Computed values

1. TaMo2Si6 (C2/m), (100) surface, 11.8 Å film: BEEF-vdW work function 5.05 eV
2. magnesium metagermanate ilmenite: HSE06 lattice constant a 4.936 Å, lattice constant c 13.74 Å [measured: a = 4.936, c = 13.76 Å (ilmenite)]
3. PbCd2Se3 (C2/c), (010) surface, 12.3 Å film: HSE12 theoretical band gap 1.53 eV
4. K3OBr (P4/mbm), (100) surface, 14.5 Å film: PBEsol ionization potential 1.63 eV
5. Fe2Pt6Ni (Fmmm): r2SCAN energy of formation -0.29 eV per atom
6. YSc4Ir5 (P4/mmm), neutral scandium vacancy defect (Vac_Sc) (14-fold site), 40-atom cell, from the pure elements: r²SCAN+SOC (remark: doubtful: it includes the strain energy of another functional's geometry) defect formation energy 4.14 eV
7. Ca2PdCuP2 (P-6m2), magnesium dopant on a calcium site (Mg_Ca), 1 in 18: r2SCAN (remark: doubtful) substitution energy 1.80 eV
8. Li2SrAsH (Cmcm): HSE06 lattice constant a 4.229 Å, lattice constant b 11.11 Å, lattice constant c 7.304 Å, density 3.435 g/cm³, mean distance to the nearest neighbour 2.233 Å, shortest distance between two atoms 1.900 Å
9. ordered BiSbS1.5Se1.5, tin dopant on an antimony site (Sn_Sb) (6-fold site) in a sheet, 1 in 12: HSE06 (remark: doubtful) electron affinity 4.53 eV
10. HfZr2Rh2NiAl3 (Amm2), (010) surface, 6.1 Å film: r2SCAN (remark: doubtful) density of states within about 0.2 eV of the Fermi level 0.947 states/eV per atom
11. InSiS3 (P-31m): r²SCAN+D3(BJ) volume 21.7 Å³ per atom
12. tetragonal pentatantalum trisilicide, tin dopant on a tantalum site (Sn_Ta) (11-fold site), 10% Sn: LDA density of states within about 0.4 eV of the Fermi level 0.402 states/eV per atom